SrPbBr4 (space group P4/nmm) was studied in r2SCAN+D3(BJ), where its density ρ equals 5.320 g/cm³, its nearest-neighbor distance averaged over all atoms equals 2.989 angstrom, its cell length a equals 5.701 angstrom, its lattice constant c equals 11.80 angstrom and its first-shell ⟨d⟩ at the Br site equals 3.458 angstrom.